* aminated monoclinic HfO2(001), with 3.8 bridging NH2 and 3.8 bridging OH per nm², surface O atom (bonded to H and 2 Hf; accepting an H bond from O; 0.3 Å below the adsorbate-free surface's top heavy atom) beside reacted Cl2 (split into Cl (on Hf) and Cl (on N)), coverage 0.95 per nm²: r²SCAN on r²SCAN+rVV10 geometries (remark: the surface is metastable, as it has a lower form; other products may be lower) ground-state partial charge on O from Bader analysis -1.35 e, Q_Bader of O (final state, incl. core-hole charge) -0.87 e
* monoclinic zirconia in P2₁/c, Y_Zr–Hᵢ pair, net charge 0 e: r²SCAN mean Bader charge on 2 O atoms at 3.1 Å from the defect centre -1.37 e, net atomic charge from Bader analysis for one Zr atom 3.1 Å from the center of the defect 2.65 e, net atomic charge from Bader analysis for one O atom 3.2 Å from the center of the defect -1.32 e, net atomic charge from Bader analysis for one O atom 3.3 Å from the center of the defect -1.37 e, net atomic charge from Bader analysis for one O atom 3.5 Å from the center of the defect -1.36 e, net atomic charge from Bader analysis for one O atom 3.6 Å from the center of the defect -1.31 e
* monoclinic gallium oxide, Ge_Ga–Zn_Ga pair, q = 0, 4-fold coordinated Ga site, host Ga–O bond lengths 1.84–1.87 Å: r²SCAN net atomic charge from Bader analysis for one O atom 1.1 Å from the center of the defect -1.29 e, mean Bader charge on 2 O atoms at 2.3 Å from the defect centre -1.30 e, net atomic charge from Bader analysis for one O atom 2.4 Å from the center of the defect -1.29 e, net atomic charge from Bader analysis for one O atom 2.5 Å from the center of the defect -1.29 e, net atomic charge from Bader analysis for one O atom 2.9 Å from the center of the defect -1.30 e, net atomic charge from Bader analysis for one O atom 3.2 Å from the center of the defect -1.30 e
* HZO (HfZrO₄) in Pc, C_O–La_Hf pair, polar orthorhombic phase, Hf and Zr in alternate (001) planes, charge -1, on the O site with 2 Hf at 2.12 to 2.24 Å and 2 Zr at 2.15 to 2.26 Å, atom: O with 1 Zr at 2.02 Å, 1 Hf at 2.05 Å and 1 La at 2.29 Å, 2.3 Å from the defect: r²SCAN ground-state q_Bader(O) -1.31 e, shift in the QTAIM atomic charge of O from its value in the defect-free crystal 0.01 e
* tetragonal strontium titanate in I4/mcm, Sc_Ti–Sc_Ti pair, charge 0, atom: O with 2 Sc at 1.98 to 2.02 Å and 2 Sr at 2.47 to 2.56 Å, 2.0 Å from the defect: r²SCAN ground-state q_Bader(O) -1.40 e, shift in the QTAIM atomic charge of O from its value in the defect-free crystal -0.09 e
* silanol-terminated SiO₂ (α-cristobalite, (101) face) with 4.9 single ≡Si–OH sites per nm², O atom (in C2H5OSb; bonded to C and Sb) of the adsorbed product of the step O-Sb(OEt)2* + H → O-Sb(OEt)* + EtOH (earlier: Sb(OEt)3 binds at O-H and loses OEt as EtOH), θ = 0.61 nm⁻²: r²SCAN on r²SCAN+rVV10 geometries (remark: the product may have lower forms; less sure, as electrons probably drifted into a level that the hole pulls down) Q_Bader of O (final state, incl. core-hole charge) -0.70 e, screening electrons gained by the adsorbate with the core hole (Bader count, which overstates charge transfer) 0.15
* rhombohedral perovskite lanthanum aluminate, V_O–V_O pair, net charge 0 e: r²SCAN (remark: the vacancy's electrons may be shared out unevenly) net atomic charge from Bader analysis for one O atom 3.1 Å from the center of the defect -1.57 e, net atomic charge from Bader analysis for one Al atom 3.1 Å from the center of the defect 2.20 e, mean Bader charge on 2 La atoms at 3.5 Å from the defect centre 2.04 e, net atomic charge from Bader analysis for one O atom 3.6 Å from the center of the defect -1.58 e, mean Bader charge on 2 La atoms at 3.6 Å from the defect centre 2.07 e, net atomic charge from Bader analysis for one O atom 3.7 Å from the center of the defect -1.58 e
* fluorinated bixbyite Y2O3(111), with 3.1 bridging F per nm², O atom (in CHO2; bonded to C, and to 2 Y of the surface) of reacted HCOOH (split into CHO2 (on Y) and H (on O)), coverage 0.52 per nm²: r²SCAN on r²SCAN+rVV10 geometries (remark: other products may be lower) ground-state partial charge on O from Bader analysis -1.32 e, Q_Bader of O (final state, incl. core-hole charge) -0.75 e, screening electrons gained by the adsorbate with the core hole (Bader count, which overstates charge transfer) 0.15
* (0001) face of hexagonal-phase La₂O₃ after hydroxylation, with OH at an areal density of 10.0 nm⁻², surface O atom (bonded to 2 H and 2 La; donating an H bond to Cl, donating an H bond to O; 0.2 Å above the adsorbate-free surface's top heavy atom) beside intact adsorbed MoO2Cl2, θ = 0.83 nm⁻²: r²SCAN on r²SCAN+rVV10 geometries (remark: one of several forms of this termination; the surface is metastable, as it has a lower form; partly dissociated, with a bond stretched by over 18%; a bond of the surface opens; a little less sure, as it converged slowly) Q_Bader of O (final state, incl. core-hole charge) -0.86 e
* amorphous Al₂O₃ with 7.2 OH groups/nm², O atom (bonded to C and Si) of intact adsorbed SiPh(OMe)3, θ = 0.45 nm⁻²: r²SCAN on r²SCAN+rVV10 geometries (remark: one small patch, and a learned potential made the glass; the surface is metastable, as it has a lower form) ground-state partial charge on O from Bader analysis -1.38 e, Q_Bader of O (final state, incl. core-hole charge) -0.77 e, screening electrons gained by the adsorbate with the core hole (Bader count, which overstates charge transfer) 0.07
* zircon-type hafnium silicate, Ti_Hf–V_Hf pair, charge 0, atom: O with 1 O at 1.49 Å and 1 Si at 1.70 Å, 1.9 Å from the defect: r²SCAN ground-state q_Bader(O) -0.77 e, shift in the QTAIM atomic charge of O from its value in the defect-free crystal 0.71 e
* rocksalt magnesium oxide, Li_Mg–V_O pair, net charge +1 e: r²SCAN mean Bader charge on 4 O atoms at 2.3 Å from the defect centre -1.66 e, mean Bader charge on 4 Mg atoms at 2.6 Å from the defect centre 1.65 e, net atomic charge from Bader analysis for one O atom 3.1 Å from the center of the defect -1.65 e, net atomic charge from Bader analysis for one Mg atom 3.5 Å from the center of the defect 1.65 e, mean Bader charge on 4 Mg atoms at 3.7 Å from the defect centre 1.67 e, mean Bader charge on 4 O atoms at 3.8 Å from the defect centre -1.67 e
* bare w-ZnO(101̄0), surface O atom (bonded to H and 3 Zn; level with the adsorbate-free surface's top heavy atom) beside reacted HF (split into F (on Zn) and H (on O)), θ = 0.75 nm⁻²: r²SCAN on r²SCAN+rVV10 geometries (remark: other products may be lower) ground-state partial charge on O from Bader analysis -1.29 e, Q_Bader of O (final state, incl. core-hole charge) -0.85 e
* an extra O atom in amorphous Ta39Al14N47, in one cell, at the most stable site, with nearby atoms Al 1.82, Ta 2.08, Ta 2.15, Ta 2.17 Å away: r²SCAN (remark: a most stable site has a host atom moved to another place, and a lower one may have been missed; a learned potential made the glass) O Bader charge -1.39 e, O partial volume (approx.) 4.0 Å3, greatest distance moved by a host atom (one of the nitrogen atoms) 2.61 angstrom